Calculated properties

According to r2SCAN+rVV10, Ni(111) on SrSnO3(001) (orthorhombic perovskite structure) (remark: this method failed a lab check: a work of adhesion's change between two substrates) has a separation work of 1.97 J/m2, a work of adhesion (limited to the metal's work of cohesion) of 1.97 J/m2 and an equilibrium wetting angle θeq of 102 degrees. At the r2SCAN+rVV10 level, HfN (100) (Fm3̄m) deposited on Co (110) (Fm3̄m), coincidence cell 3 shows an ideal work of separation (W_sep) of 2.87 J/m2, a shortest interatomic distance across the interface of 2.06 Å and a junction contact potential of -2.42 eV. According to r²SCAN, tetragonal rutile tin dioxide has a volumetric mass density of 6.90 g cm⁻³, an energy relative to the most stable decomposition products of -514 meV/atom and a cohesive energy of 4.85 eV atom⁻¹. Experiment gives it a density of 7 g/cm³ (tetragonal) and a cohesive energy of 1381.1 kJ/mol (standard enthalpy of atomisation at 298 K). According to r2SCAN+rVV10 with HSE06 band edges, the 2D heterostructure ZrS₂/WTeS (remark: this method failed a lab check: barrier for holes) has a VBM of WTeS relative to ZrS₂ of 0.935 eV. According to r2SCAN+rVV10, Cs₂ZrCl₆ (111) (Fm3̄m) deposited on Rb₂TeCl₆ (111) (Fm3̄m) has an ideal work of separation (W_sep) of 0.308 J/m2, a shortest interatomic distance across the interface of 3.59 Å and a dipole potential step across the interface of -0.294 eV. At the r2SCAN+rVV10 with HSE06 band edges level, InSb (110) (F4̄3m)/SrAl₄O₇ (001) (C2/c) shows a VBM of InSb relative to SrAl₄O₇ of 2.99 eV and a CBM of InSb relative to SrAl₄O₇ of -2.51 eV. According to r2SCAN+rVV10, RbF (100) (Fm3̄m) deposited on BaHfN₂ (001) (P4/nmm) has an ideal work of separation (W_sep) of 0.841 J/m2, a shortest interatomic distance across the interface of 2.67 Å and a dipole potential step across the interface of -0.702 eV. At the r2SCAN+rVV10 with HSE06 band edges level, I-42d AgInS2(110) on Im-3 IrP3(110) shows a VBM of AgInS₂ relative to IrP₃ of -1.38 eV and a CBM of AgInS₂ relative to IrP₃ of -0.626 eV. At the r2SCAN+rVV10 level, Fm-3m Au(111) on P-3m1 SrMg2Bi2(0001) shows a shortest interatomic distance across the interface of 2.69 Å and a dipole potential step across the interface of 1.77 eV. According to r2SCAN+rVV10, GeO₂ (101̄1) (P3₁21) deposited on ScTaO₄ (010) (P2/c) has an ideal work of separation (W_sep) of 0.918 J/m2, a shortest interatomic distance across the interface of 1.83 Å and a dipole potential step across the interface of 0.940 eV. At the r2SCAN+rVV10 with HSE06 band edges level, AgI (110) (F4̄3m)/PbTe (110) (Fm3̄m), coincidence cell 2 shows a VBM of AgI relative to PbTe of -0.752 eV and a CBM of AgI relative to PbTe of 1.14 eV. At the r²SCAN level, Ta5N8F (C2/m) shows a rigidity modulus of 66 GPa and a Young's modulus of elasticity of 180 GPa. According to r2SCAN+rVV10, TaN (101̄0) (P6̄2m) deposited on InF₃ (0001) (R3̄c) has a shortest interatomic distance across the interface of 2.04 Å and a dipole potential step across the interface of -0.417 eV. At the r2SCAN+rVV10 level, P63/mmc Ti(10-10) on Pnma LaRhO3(110) (remark: this method failed a lab check: work of separation) shows an ideal work of separation (W_sep) of 6.31 J/m2. According to r²SCAN, spinel zinc indate has a rigidity modulus of 64 GPa and a Young's modulus of elasticity of 170 GPa. According to r2SCAN+rVV10, V₂O₅ (001) (P2₁/m) deposited on SnS₂ (0001) (P3̄m1) has an ideal work of separation (W_sep) of 0.190 J/m2, a shortest interatomic distance across the interface of 3.09 Å and a dipole potential step across the interface of 0.521 eV. According to r²SCAN, In₂Pt₃ (P6₃/mmc) has an atomic volume of 19 A^3/atom. At the r2SCAN+rVV10 with HSE06 band edges level, P42/mnm TiO2(100) on P63/m Si3N4(10-10), fit 2 shows a VBM of TiO₂ relative to Si₃N₄ of -1.76 eV and a CBM of TiO₂ relative to Si₃N₄ of -4.17 eV. According to r²SCAN, PdMgP (F4̄3m) has a volumetric mass density of 5.31 g cm⁻³, an energy relative to the most stable decomposition products of 144 meV/atom, a cohesive energy of 3.63 eV atom⁻¹ and a DOS at the Fermi level of 0.51 per eV per atom. According to r2SCAN+rVV10, bilayer RbCSO3F3 has a work of adhesion (Wad) of 0.119 J/m2, an interlayer shear stiffness of 10.3 GPa/nm and an interlayer gap between outermost atomic planes of 0.902 Å. At the r²SCAN level, Ti₃ZrHf₅ (P6₃/mcm) shows a formation energy of 0.0 eV atom⁻¹. At the r2SCAN+rVV10 level, Hf(0001) on LaScO3(001) (orthorhombic perovskite structure) shows an interfacial spacing d of 1.42 Å. At the r2SCAN+rVV10 with HSE06 band edges level, CaSe (100) (Fm3̄m)/PbS (100) (Fm3̄m), coincidence cell 2 shows a VBM of CaSe relative to PbS of -0.804 eV and a CBM of CaSe relative to PbS of 1.60 eV. According to r²SCAN, Zn₆P₃N (P4₂/nmc) has an atomic volume of 17 A^3/atom. According to r2SCAN+rVV10, BaAl₂O₄ (0001) (P6₃22) deposited on ScAlO₃ (110) (Pnma) has an ideal work of separation (W_sep) of 2.65 J/m2, a shortest interatomic distance across the interface of 1.73 Å and a dipole potential step across the interface of -0.821 eV. At the r²SCAN level, IrZr₂Th₂(103) surface (I4/mmm) shows a surface formation energy of 1.1 J/m2. At the r2SCAN+rVV10 level, Pm-3m TbMg(100) on Pm-3m KZnF3(100) (remark: this method failed a lab check: work of separation) shows an ideal work of separation (W_sep) of 5.19 J/m2. At the r2SCAN+rVV10 with HSE06 band edges level, Pm-3m VRh3(100) on I4/mcm BaTe2(101) (remark: this method failed a lab check: a barrier's change between two metals on one substrate) shows a Schottky barrier to the conduction band of 1.15 eV and a Schottky barrier to the valence band of -0.0730 eV. At the r2SCAN+rVV10 level, the MoSe₂ homobilayer shows a normal traction–separation stiffness of 70.4 GPa/nm, an interlayer shear stiffness of 23.6 GPa/nm and an interlayer gap between outermost atomic planes of 3.24 Å. At the r2SCAN+rVV10 with HSE06 band edges level, TiO₂ (110) (P4₂/mnm)/SrZrO₃ (110) (Pm3̄m), coincidence cell 2 shows a VBM of TiO₂ relative to SrZrO₃ of 0.123 eV and a CBM of TiO₂ relative to SrZrO₃ of -1.35 eV. According to r²SCAN, Ti₃MgN (Pm3̄m) has an atomic volume of 15 A^3/atom. According to r2SCAN+rVV10, NaF (100) (Fm3̄m) deposited on PtP₂ (110) (Pa3̄) has an ideal work of separation (W_sep) of 0.281 J/m2, a shortest interatomic distance across the interface of 2.26 Å and a dipole potential step across the interface of -1.37 eV.